DFT results

Q: What does r2SCAN+rVV10 give for FeOsC8O8 (No. 12) (remark: doubtful)?
A: The conduction-band effective mass is 4.49 m_e.

Q: What does HSE06 give for ordered AuIn0.5Al0.5Te2 (No. 82)?
A: The conduction-band effective mass is 0.05 m_e.

Task: estimate the PBEsol result for ordered Sn0.75Ge0.25S2 (No. 1).
Answer: conduction-band effective mass 0.30 m_e

Task: estimate the LDA result for InGa2PAs2 (Cm).
Answer: conduction-band effective mass 0.03 m_e

Task: estimate the r²SCAN result for Ca4O3F2 (No. 12).
Answer: conduction-band effective mass 0.56 m_e

Task: estimate the HSE06 result for MgCu2GeTe3Se (No. 8) (remark: doubtful).
Answer: conduction-band effective mass 0.31 m_e

Task: estimate the r²SCAN result for Cu2ZnSiS3Te (No. 8).
Answer: conduction-band effective mass 0.23 m_e

Task: estimate the r2SCAN+rVV10 result for BiSb3Se2Te4 (No. 6) (remark: doubtful: the gap is so narrow that the bands may be inverted).
Answer: conduction-band effective mass 0.09 m_e

Q: What does r²SCAN give for K3AgO2 (Ibam)?
A: The conduction-band effective mass is 0.74 m_e.

Q: What does r²SCAN give for ordered LiGaSe1.5Te0.5 (No. 5)?
A: The conduction-band effective mass is 0.28 m_e.

Q: What does r²SCAN give for Na3Ba2CaP2As (No. 38)?
A: The conduction-band effective mass is 0.43 m_e.

Task: estimate the LDA result for Na2TlInCl4 (No. 10) (remark: doubtful).
Answer: conduction-band effective mass 0.60 m_e

Task: estimate the r²SCAN result for sodium hexafluorohafnate (No. 189) (remark: doubtful).
Answer: conduction-band effective mass 1.70 m_e

Q: What does r2SCAN+D4 give for Sr2La2O2Te3 (No. 12)?
A: The conduction-band effective mass is 0.52 m_e.

Task: estimate the rVV10 result for Te4Sb3AsCl4 (No. 8) (remark: doubtful).
Answer: conduction-band effective mass 0.28 m_e

Task: estimate the PBEsol result for ordered Sc0.2In0.8N (No. 119) (remark: doubtful: the gap is so narrow that the bands may be inverted).
Answer: conduction-band effective mass 0.08 m_e